At the PBEsol+U level, the (100) CrSnO₄ surface (Cmmm) (thickness t = 6.5 Å) shows a net magnetic moment of 0.33 μB per atom.
At the r2SCAN+rVV10 level, SnBiSbSe4 (R3m) (remark: doubtful: the gap is so narrow that the bands may be inverted) shows a hole mass (harmonic mean over directions) of 0.170 m_e.
At the PBE level, a sheet of ScGe2SbSe5 (remark: doubtful) shows an electron affinity of 4.05 eV.
At the PBEsol level, the (010) TaW₂Mo surface (Cmm2) (thickness t = 9.0 Å) shows a work function of 4.82 eV.
At the MACE-MPA-0 (machine-learned potential) level, the (11-20) surface of Al2AsBi (R3m) (6.3 Å film) shows a surface energy of 0.36 J/m².
According to LDA, the (001) WGeSi surface (Cmcm) (thickness t = 9.2 Å) has a mean distance to the nearest neighbour of 2.530 Å, a distance between the film's outermost nuclei of 7.361 Å and a shortest distance between two atoms of 2.496 Å.
According to B3LYP+D3(BJ), substitutional Mo on the vanadium site in sulvanite Cu₃VS₄ (1 of 4 replaced) has a calculated gap between filled and empty levels of 0.000 eV, a net spin moment of the cell of 1 μB and a largest spin moment on one atom of 0.537 μB.
At the PBE level, vacancy-ordered double perovskite Cs₂PbCl₆ shows a formation energy of -1.39 eV per atom.